compound & symmetry & system & theory & remark & result \\
\hline
rutile GeO2 & P42/mnm & Gd on Ge's site & HSE06 & the host's gap may be too narrow; not checked against measurements; 4f levels left out & charge-state transition level (+1/0) referenced to the VBM 0.12 eV; charge-state transition level (+1/0) under the CBM 3.66 eV; charge-state transition level (0/-1) referenced to the VBM 0.41 eV; charge-state transition level (0/-1) under the CBM 3.37 eV \\
rhombohedral perovskite LaAlO$_{3}$ & - & Fe$_\text{Al}$, net spin 5 μB at charge 0 and 4 μB at charge -1 & HISS & this method missed its lab check & charge-state transition level (0/-1) referenced to the VBM 4.00 eV; charge-state transition level (0/-1) under the CBM 2.16 eV \\
cubic La$_{2}$O$_{3}$ & Ia$\bar{3}$ & Pd$_\text{i}$ & G0W0 from r2SCAN + r2SCAN relaxation energies & a lower state may be missing; less sure for a partly filled d or f shell; r2SCAN misplaces the host's 4f levels; a charge may not be stable; the host's gap may be too narrow; not converged with the cell's size; not checked against measurements & charge-state transition level (+3/+2) referenced to the VBM 1.03 eV \\
c-In$_{2}$O$_{3}$ & - & Zn$_\text{In}$-N$_\text{O}$ complex, in its lowest form at each charge & r2SCAN & its two charges lie on unlike sites or axes; not checked against measurements & charge-state transition level (+3/+2) referenced to the VBM 0.31 eV; pressure coefficient of ε(+3/+2) − E$_{V}$ -37 meV/GPa; pressure coefficient of the depth of the (+3/+2) charge transition level below the conduction band edge 70 meV/GPa \\
monoclinic Ga$_{2}$O$_{3}$ & - & Ir$_\text{Ga}$, on the Ga site with 6 O neighbours at a mean 2.00 Å, net spin 2 μB at charge +2 and 1 μB at charge +1 & DD-r2SCAN & - & charge-state transition level (+2/+1) referenced to the VBM 1.62 eV; charge-state transition level (+2/+1) under the CBM 3.92 eV \\
MgO & - & Co$_\text{Mg}$, net spin 0 μB at charge +1 and 1 μB at charge 0, in a metastable form at charge 0 & HISS & the spin is unsure; a lower electronic state was found; this method missed its lab check & charge-state transition level (+1/0) referenced to the VBM 2.74 eV; charge-state transition level (+1/0) under the CBM 5.07 eV \\
Dy2O3 & Ia-3 & interstitial Ag & r2SCAN with HSE06 band edges & a lower state may be missing; less sure for a partly filled d or f shell; the carriers may be the host's own; the host's gap may be too narrow & charge-state transition level (+2/+1) referenced to the VBM 1.06 eV; charge-state transition level (+2/+1) under the CBM 4.39 eV \\
ZrSiO$_{4}$ & I4$_{1}$/amd & K$_\text{Si}$ & HSE06 & a charge may not be stable; the host's gap may be too narrow & charge-state transition level (+1/0) referenced to the VBM 2.22 eV; charge-state transition level (+1/0) under the CBM 4.24 eV; charge-state transition level (0/-1) referenced to the VBM 2.28 eV; charge-state transition level (0/-1) under the CBM 4.18 eV \\